Calculated properties

1. Ru(0001) with a (2×2) O adlayer at quarter-monolayer coverage in hcp hollows, band of the up-and-down vibration of H bonded to three Ru (2 modes per cell) at the reacting site after the step H2 → H* + H* (H2 dissociates at a bond to H), cell area 1.0 nm²: rev-vdW-DF2 (remark: such values missed their lab check in r2SCAN+rVV10; the product may have lower forms) intensity-weighted mean harmonic frequency 1161 cm⁻¹
2. abstraction reaction HfCl₄ + GeH₃ → HfCl₃ + GeH₃Cl in the gas phase: CCSD(T)//ωB97X-D3(BJ) (remark: the same calculation in ωB97M-V missed its lab check on transition metals' reaction enthalpies; strong spin-orbit coupling is left out) molar reaction enthalpy ΔrH at T = 298 K 93.9 kJ/mol
3. amorphous HfO₂ surface at a coverage of 6.7 OH per nm², Si atom (bonded to 2 H and 2 N) of intact adsorbed SiH2(NMe2)2, θ = 0.84 nm⁻²: r²SCAN on r²SCAN+rVV10 geometries (remark: one small patch, and a learned potential made the glass) ground-state q_Bader(Si) 2.84 e, final-state Bader charge of Si, including the core-hole charge 2.37 e, increase in the adsorbate's Bader electron population with the core hole (an overestimate of the charge transfer) 0.11
4. Ir growth on Ir(111) by thermal ALD, half-cycle A: IrH(CO)₄, half-cycle B: H₂O₂, doses: 10 Pa for 2 s then 100 Pa for 10 s, with 5 s purges: a mean-field microkinetic model on r²SCAN+rVV10//rev-vdW-DF2 (worse than guessing on published processes) (remark: this model missed its lab check; the model has no sink for the precursor's carbon, so any that stays limits growth; no sign that the precursor is stable) maximum ALD window temperature in a 50–400 °C scan 75 °C
5. wurtzite GaN [P63mc], O on N's site next to a vacancy of Ga, net spin 1 μB at charge +1 and 2 μB at charge 0: HSE06 (remark: the spin is unsure; may be a broken-symmetry spin state) configuration coordinate displacement ΔQ for the +1/0 transition 1.87 amu^½ Å, largest atom displacement on changing charge state, +1/0 0.19 Å
6. H-covered Ge(110) with one adatom bound to each topmost Ge, etch step (*Ge)(*GeH)2GeCl + HCl(g) → (*GeH)2GeCl2 + *GeH (HCl breaking the Ge-Ge back bond), 1.36 nm² surface cell: RPBE//r²SCAN+rVV10 (remark: r2SCAN+rVV10 missed its lab check on barriers) barrier height ΔE‡ above the adsorbed pre-reaction complex 1.93 eV, relative TS energy (separated reactants = 0) 1.95 eV, Ea,rev 1.78 eV
7. the reaction cyclo[CH(SiH3)CHCHCHCH]* → (Cp)* + SiH3* on Mo/Si-terminated tetragonal MoSi2(110): RPBE//rev-vdW-DF2 (remark: not checked against measurements) reaction energy for separately adsorbed reactants and products 0.19 eV
8. (101)-oriented α-cristobalite SiO₂ with 4.9 single surface silanol groups per square nanometer, etch step (*O)SiCl3 + HF(g) → *OH + SiCl3F(g) (HF breaking the last Si-O back bond; once the site has reacted with 2 HCl), 1.63 nm² surface cell: HSE06-D3(BJ)//r²SCAN+rVV10 with a ωB97M-V cluster correction (remark: not checked against measurements) reactant adsorption energy (negative if bound) -0.61 eV, E_rxn (non-interacting products minus non-interacting reactants) 0.08 eV, energy of reaction from infinitely separated reactants to surface-bound products prior to desorption -0.25 eV, desorption energy of the gas-phase product 0.33 eV
9. indium gallium oxide (amorphous, 1 In per 2 Ga), Ga atom (bonded to 6 O at 1.94 to 2.08 Å), quenched sample no. 3, free of defects: r²SCAN with semicore states (remark: such values missed their lab check; a learned potential made the glass) ⁷¹Ga quadrupolar coupling constant C_Q 10.0 MHz
10. a Ga dangling bond (backed by three N) with added SH near the interface of SiO2 on the polar faces of GaN, 0.6 Å into the GaN from interface 1, the Ga face, (0001), of GaN against SiO2: HISS (remark: one site in one model; the site was built around H, so may be tight; a lower structure may be missing; the passivant also bonds to other atoms; a nearby site is lower; a lower state of another sort isn't counted; its depth differs with its charge; not checked against measurements) binding energy of SH at the defect relative to a free SH radical (positive if bound), same charge +1 before and after 0.00 eV, binding energy of SH at the defect relative to a free SH radical (positive if bound), same charge 0 before and after 2.96 eV, energy released on binding a free SH radical, Fermi level at the middle of the GaN band gap 1.58 eV, E_bind (> 0 for bound) with respect to free SH•, EF at CBM(GaN) 2.96 eV
11. elemental silver [Fm3̄m], substitutional In-Ni pair (both on Ag sites), 108-site supercell, pair separation 5.03 Å, lattice-site separation 5.03 Å, 2 common host neighbors: r2SCAN μ(In) 0.00 μ_B, μ(Ni) 0.00 μ_B
12. β-gallia, Li–Ca complex (Liᵢ–Ca(Ga)), charge +1, spin 1/2, on the Ga site with 6 O at a mean 2.00 Å, about C1 symmetry, nucleus: Ga with 6 O at 1.94 to 2.07 Å, 4.39 Å from the atom with the most spin: PBEsol on HSE06 geometries CQ(⁶⁹Ga) 10.8 MHz, N↑ − N↓ in the atom's Voronoi cell 0.000 electrons
13. gallium zinc oxide (amorphous, 1 Ga per 2 Zn), Zn atom (neighbours O at 1.92, 1.95 and 2.06 Å; H at 1.59 Å; nearest metal Zn at 2.82 Å; 1.59 Å from the defect) at interstitial H (charge -1; as H on metal; nearest metals Zn at 1.6 Å, Zn at 1.7 Å, Ga at 2.5 Å, Zn at 2.9 Å and Zn at 2.9 Å): HSE06 on r²SCAN geometries (remark: such values missed their lab check; a learned potential made the glass; usually not the lowest form at this charge; includes a lasting rearrangement of the glass) ⁶⁷Zn quadrupole coupling C_Q (eQV_zz/h) -22.4 MHz, electric field gradient asymmetry parameter 0.46
14. zircon-type ZrSiO₄, vacancy–P complex (V(Si)–P(Si)), charge 0, spin 1/2, about Cs symmetry, nucleus: Zr with 8 O at 2.11 to 2.26 Å, 2.15 Å from the atom with the most spin: PBEsol on HSE06 geometries ⁹¹Zr quadrupole coupling constant CQ -24.0 MHz, N↑ − N↓ in the atom's Voronoi cell -0.017 electrons
15. initially clean TiO₂-terminated tetragonal SrTiO₃(001) slab with 9.9 HCl per square nanometre adsorbed, 1.21 nm² surface cell: r²SCAN+rVV10 (remark: a rebuilt layer, which a real surface needn't reach) initial-state mean Bader charge of the surface oxygen atoms that go on to bond 1 added H -1.26 e, average Bader charge on surface O atoms with 1 added H, after surface modification -1.29 e, mean length of the intact back bonds to Sr, Ti before the modification (surface O bonded to 1 H of the added atoms) 2.277 Å, mean length of the intact back bonds to Sr, Ti after the modification (surface O bonded to 1 H of the added atoms) 2.476 Å
16. hexagonal La2O3 [P-3m1], Y on La's site next to interstitial O, charge -1, spin 1/2, about Cs symmetry, nucleus: O with 1 O at 2.09 Å and 5 La at 2.35 to 3.22 Å, 2.09 Å from the atom with the most spin: HSE06 (remark: this charge is never the stable one) l = 1 component of the spin population in the atom's PAW sphere 0.358 electrons
17. niobium metal [Im3̄m], diffusion of interstitial B, exposed to B₂H₆ and H₂ at 1 bar each, extrapolated from infinite dilution, ignoring compound formation: r²SCAN+rVV10 + harmonic transition-state theory on rescaled r²SCAN geometries and vibrations (remark: the same calculation in r2SCAN missed its lab check on diffusivities; beyond the dilute limit, so only a formal value) log₁₀ of the permeability Φ (atoms m⁻¹ s⁻¹) at 100 °C 18.9, log₁₀ of the permeability Φ (atoms m⁻¹ s⁻¹) at 400 °C 22.8, log₁₀ of the permeability Φ (atoms m⁻¹ s⁻¹) at 800 °C 24.8
18. (110)-oriented rutile SnO₂ with a bare surface, ligand transfer O* + Htfac → O-H* + tfac* (tfac = trifluoroacetylacetonate), which hands tfac to a top Sn atom (originally bonded to 5 O), 1.29 nm² surface cell: HSE06-D3(BJ)//r²SCAN+rVV10 (remark: not checked against measurements; sensitive to the slab's thickness) adsorption energy before reaction (negative if bound) -1.75 eV, reaction energy with the separated reactants as the zero of energy -3.07 eV
19. 3C-carborundum, Na at the C position (Na(C)), defect charge +3, Na relaxes away from the ideal site: HSE06 (partly with r²SCAN force constants) + T-matrix (remark: not checked against measurements; the defect's scattering is probably a little low; a charged defect's resonance can depend on the cell's size; from a small supercell, whose images affect the defect strongly; rough, as an atom is too loosely held to be harmonic) minimum resonant phonon-scattering frequency, sharp or broad, from the phase shifts δ(ω) 1.7 THz
20. the reaction HCOOH* → COOH* + H* on Mo(110) precovered with 2.3 acac per nm², 1.75 nm² cell, acac: acetylacetonate: harmonic transition-state theory on RPBE//rev-vdW-DF2 (remark: the layer has a lower arrangement that the search missed; any barrier to entering the layer is left out; the saddle is mainly another motion than the bond's breaking) log10(reaction probability per collision from the gas) at 300 °C, site blocking by the layer ignored -6.3
21. monoclinic arsenic(III) selenide [P2₁/c], Be at the As position (Be(As)), occupying 4e with 3 Se neighbours at an average 2.42 Å: r²SCAN+rVV10 unpaired electron number in the q = +1 state 0.0, unpaired electron number in the q = 0 state 1, unpaired electron number in the q = -1 state 0.0, Be site-projected magnetic moment inside the PAW augmentation sphere, defect charge 0 0.00 μ_B
22. Hf replacing In near the interface of an amorphous HfO₂ layer on amorphous In₃GaZn₂O₈, 3.1 Å from interface 1 in a-In₃GaZn₂O₈, coordinated by 5 O: HSE06 (remark: one site in one model; shallow levels aren't counted) charge state stable throughout the band gap of amorphous In₃GaZn₂O₈ 1 e
23. hydroxylated bixbyite In2O3(111), with 3.4 bridging OH per nm², surface In atom (bonded to 5 O; 1.4 Å below the adsorbate-free surface's top heavy atom) beside reacted HCl (split into Cl (on In) and H (on O)), coverage 0.56 per nm²: PBEsol ΔSCF on r²SCAN+rVV10 geometries (remark: its lab check passed, but had no case like this; its calibration, in a metal, may not carry over; other products may be lower) binding energy Eb of the indium 3d5/2 level with respect to the vacuum level of the surface without adsorbates (calibrated to one measured line) 448.51 eV
24. hydrogen-passivated silicon (110) surface outside the reaction site, reaction Si2H6(g) → Si2H5* + H* (dissociative adsorption) at two top atoms that face each other across a trough (bare Si and bare Si), 1.25 nm² surface cell: r²SCAN+rVV10 d_Si-Si (new bond, final state) 2.37 Å, r(H-Si), bond formed, in the product geometry 1.49 Å
25. 2H-MoTe2 [P63/mmc], interstitial Pt, with the pure elements as reservoirs: rev-vdW-DF2 with HSE06 band edges (remark: a lower state may be missing; not checked against measurements) formation energy with the Fermi level at midgap 1.21 eV, stable charge state q at midgap EF 0.00 e
26. α-aluminium oxide [R3̄c], C–C complex (C(O)–C(Al)), energetically preferred configuration in each charge state: DD-r²SCAN (remark: the supercell may bias an open shell's anisotropy; not checked against measurements) strain derivative of the formation energy in charge state 0 under tensile biaxial strain in the (001) plane 61 meV/%, strain derivative of the defect formation energy for uniaxial stress along [100] (tensile strain positive), charge state 0, minimum over defect orientations -2 meV/%, maximum ∂E_form/∂ε over orientations, uniaxial tension along [100] with lateral relaxation, charge state 0 40 meV/%
27. wurtzite GaN alloyed with Li and Ta at 12.5% and 12.5% of the cation sites, respectively, zero stress, one Ga₃₆Li₆Ta₆N₄₈ SQS supercell, coherent switching path through the planar layered-hexagonal structure: r²SCAN+rVV10 (remark: not checked against measurements) switching barrier Eb 208.7 meV per formula unit, energy of the switched state relative to the initial state, with the dopant sites unchanged -13.8 meV per formula unit, Ps = ΔP/2 along the c axis 115.7 μC cm⁻²
28. the aqueous cleavage of the Hf-O bond of Hf(OH)3-OHf(OH)3 (a cluster model of HfO2) by acid hydrolysis with H3O⁺, 6 further explicit waters, etchant at 1 mol/L, hydrolysis: LC-ωPBE-D3(BJ)/SMD//B3LYP-D4 (remark: this method missed its lab check; the change with temperature is unreliable; the metal has fewer neighbors than in many solids, so may react far more easily than its film; the metal may hold too few waters; ωB97M-V's barriers on metals are below measured ones; forms with a further bridge, which can be much lower, were left out) log10 of the Eyring rate constant per bond (s⁻¹) at 80 °C and 1 M etchant 3.3, log10 of the Eyring rate constant per bond (s⁻¹) at 160 °C and 1 M etchant 5.1
29. decomposition of adsorbed Ru(C₂H₄)Cl(CO)₃ to adsorbed RuCl(CO)₃ and adsorbed C₂H₄ on Al/Ru-terminated RuAl(110): harmonic transition-state theory on r²SCAN+rVV10//rev-vdW-DF2 (remark: the same calculation in rev-vdW-DF2 missed its lab check on barriers; no saddle was found on the path; the slab's lower magnetic state isn't used) log10 of the reverse reaction rate per site in s⁻¹ at unit coverages and 300 °C 2.3
30. gas-phase protolysis ScCp2Cl + N2H4 → Sc(NH2NH)Cp2 + HCl: ωB97M-V//ωB97X-D3(BJ) (remark: this method missed its lab check on transition metals' reaction enthalpies) molar reaction enthalpy ΔrH at T = 298 K 83.8 kJ/mol, Gibbs free energy of reaction at 100 °C and 1 bar 96.2 kJ/mol, Gibbs free energy of reaction at 200 °C and 1 bar 99.0 kJ/mol, Gibbs free energy of reaction at 300 °C and 1 bar 101.5 kJ/mol, Gibbs free energy of reaction at 400 °C and 1 bar 103.8 kJ/mol
31. a-InGaZnO₄ at a surface coverage of 6.9 OH/nm², reaction O-H* + InMe2(dmp) → O-InMe(dmp)* + CH4 (first ligand exchange; dmp = 3-dimethylaminopropyl), 1.16 nm² supercell: HSE06-D3(BJ)//r²SCAN+rVV10 (remark: one patch of a glass that a learned potential made) calculated initial band gap Eg of the thin slab with its surface states 3.00 eV, ε_HOMO of the starting slab relative to the vacuum level -6.69 eV, slab ε_LUMO referenced to the vacuum level (before reaction) -3.68 eV, calculated gap between the highest occupied and lowest unoccupied levels of the thin slab at the transition state (surface states included) 2.45 eV, calculated gap between the highest occupied and lowest unoccupied levels of the reacted thin slab (surface states included, any gaseous product removed) 2.80 eV, energy of the slab's highest occupied state with respect to vacuum after reaction and desorption of any gaseous byproduct -5.93 eV
32. aqueous cleavage of the Ge-Ge bond of Ge(OGeH3)(GeH3)2-GeH3 (a cluster model of germanium under its native oxide) by water, +3 explicit H2O, pure H2O, associative: LC-ωPBE-D3(BJ)/SMD//B3LYP-D4 (remark: this method missed its lab check; ωB97M-V's barriers for Ge and SiGe are far above those from measured etch rates) ΔG‡(25 °C, largest rise from reactants or any earlier minimum) 155.8 kJ/mol, log10 of the Eyring rate constant per bond (s⁻¹) in pure water at 25 °C -14.5